## LaY5Ni4Au4 [P1]
MACE-MPA-0 (machine-learned potential) results
modulus of rigidity (Hill average): 25.48 GPa
VRH-averaged elastic modulus E: 68.79 GPa
ω_max(Γ) of the simulation cell: 217.6 cm⁻¹
energy relative to the composition-weighted average of La₃Ni₂Au₂ and Y₃Ni₂Au₂ in their C2/m forms: 6.153 meV atom⁻¹
Hill-averaged Poisson ratio: 0.350
speed of sound (longitudinal, polycrystalline): 3.570 km s⁻¹

## CoPtNi2 [P4/mmm]
SevenNet-0 (machine-learned potential) results
modulus of rigidity (Hill average): 63.87 GPa
VRH-averaged elastic modulus E: 174.0 GPa
elastic stiffness coefficient c11: 261.5 GPa
elastic stiffness coefficient c12: 195.0 GPa
elastic stiffness coefficient c13: 181.3 GPa
elastic stiffness coefficient c33: 253.3 GPa

## orthorhombic MnFe₄Ni [Amm2]
PET-OMat-S (machine-learned potential) results
modulus of rigidity (Hill average): 67.77 GPa
VRH-averaged elastic modulus E: 170.7 GPa
Hill-averaged Poisson ratio: 0.259
speed of sound (longitudinal, polycrystalline): 5.066 km s⁻¹
transverse sound velocity v_t of the polycrystalline aggregate: 2.888 km s⁻¹
Debye temperature from elastic wave velocities: 423.6 K

## PtNiCu2 [I-4m2]
PBEsol results
modulus of rigidity (Hill average): 70.33 GPa
VRH-averaged elastic modulus E: 190.1 GPa
elastic stiffness coefficient c11: 264.4 GPa
elastic stiffness coefficient c12: 186.0 GPa
elastic stiffness coefficient c13: 186.9 GPa
elastic stiffness coefficient c33: 267.4 GPa